First-principles data

the gas-phase abstraction Ru(MeCp)2 + OH → Ru(cyclo[C(CH2)CHCHCHCH])(MeCp) + H2O was studied in PW6B95-D3(BJ)//ωB97X-D3(BJ) (remark: the same calculation in ωB97M-V missed its lab check on activation energies), where its activation enthalpy at 298 K relative to the separated reactants on the doublet surface equals -21.9 kJ/mol.
the gas-phase abstraction Cu(dmap)2 + OH → Cu(CH3N(CH2)CH2CH(CH3)O)(dmap) + H2O (dmap: 1-dimethylamino-2-propoxide) was studied in r²SCAN-D4//ωB97X-D3(BJ) (remark: the same calculation in ωB97M-V missed its lab check on activation energies; spin-contaminated), where its enthalpy barrier at 298 K with respect to the free reactants on the singlet potential energy surface equals -55.2 kJ/mol.
the protolytic elimination of HCl from WO(NH2)2Cl2 + NH3 to form WO(NH2)3Cl in the gas phase was studied in PW6B95-D3(BJ)//ωB97X-D3(BJ) (remark: the same calculation in ωB97M-V missed its lab check on activation energies), where its enthalpy barrier at 298 K with respect to the free reactants on the singlet potential energy surface equals 37.5 kJ/mol.
Within ωB97M-V//ωB97X-D3(BJ), the gas-phase abstraction Al(CH3CH(CH3)O)(CH3)2 + CF3 → Al(CH3CH(CH3)O)(CH2)(CH3) + CHF3 (remark: this method missed its lab check on activation energies) is found to have an activation enthalpy at 298 K relative to the separated reactants on the doublet surface of 26.8 kJ/mol.
Within ωB97M-V//ωB97X-D3(BJ), the protolytic elimination of CH4 from SnH2(CH3)2 + H2 to form SnH3(CH3) in the gas phase (remark: this method missed its lab check on activation energies) is found to have an enthalpy barrier at 298 K with respect to the free reactants on the singlet potential energy surface of 280.2 kJ/mol.
the gas-phase abstraction Ti(N(CH3)2)2Cl2 + CH3 → Ti(CH3NCH2)(N(CH3)2)Cl2 + CH4 was studied in r²SCAN-D4//ωB97X-D3(BJ) (remark: the same calculation in ωB97M-V missed its lab check on activation energies), where its activation enthalpy at 298 K relative to the separated reactants on the doublet surface equals 13.7 kJ/mol.
the gas-phase reaction Hf(N(CH3)2)3Cp + SiH(NH2)3 → HfH(N(CH3)2)3 + Si(NH2)3(cyclo[CHCHCHCHCH]) (second reactant: a molecular model of a hydride on nitride; surface modeled: silicon nitride) was studied in PW6B95-D3(BJ)//ωB97X-D3(BJ) (remark: not checked against measurements; the saddle lies below the separated products; another of the model's groups binds in the highest saddle, which may lie too low), where its enthalpy barrier at 298 K with respect to the free reactants on the singlet potential energy surface equals 117.8 kJ/mol.
Within ωB97M-V//ωB97X-D3(BJ), the gas-phase oxidative addition Ir(hfac)(CO)2 + HCl → IrH(hfac)Cl(CO)2 (hfac: hexafluoroacetylacetonate) (remark: this method missed its lab check on activation energies) is found to have an enthalpy barrier at 298 K with respect to the free reactants on the singlet potential energy surface of 79.3 kJ/mol.
Within r²SCAN-D4//ωB97X-D3(BJ), the gas-phase ligand-exchange reaction TiHCl3 + SiH4 → TiH2Cl2 + SiH3Cl (remark: not checked against measurements; the saddle lies below the separated products) is found to have an enthalpy barrier at 298 K with respect to the free reactants on the singlet potential energy surface of 91.4 kJ/mol.
Within r²SCAN-D4//ωB97X-D3(BJ), the gas-phase protolysis Cu(P(CH3)3)Cp + HCOOH → Cu(P(CH3)3)(HCOO) + CpH (remark: the same calculation in ωB97M-V missed its lab check on activation energies; the saddle lies below the separated products) is found to have an enthalpy barrier at 298 K with respect to the free reactants on the singlet potential energy surface of 0.7 kJ/mol.
Within PBE0-D3(BJ)//ωB97X-D3(BJ), the gas-phase protolysis Cu(iPr-amd) + (CH3)2NNH2 → Cu(CH3N(CH3)NH) + HiPr-amd (HiPr-amd: N,N'-diisopropylacetamidine, iPr-amd: N,N'-diisopropylacetamidinate) (remark: the same calculation in ωB97M-V missed its lab check on activation energies; the saddle lies below the separated products) is found to have an enthalpy barrier at 298 K with respect to the free reactants on the singlet potential energy surface of -95.3 kJ/mol.
the gas-phase ligand-exchange reaction ReF6 + Zn(C2H5)2 → Re(C2H5)F5 + Zn(C2H5)F was studied in PW6B95-D3(BJ)//ωB97X-D3(BJ) (remark: not checked against measurements; strong spin-orbit coupling is left out), where its activation enthalpy at 298 K relative to the separated reactants on the doublet surface equals 28.3 kJ/mol.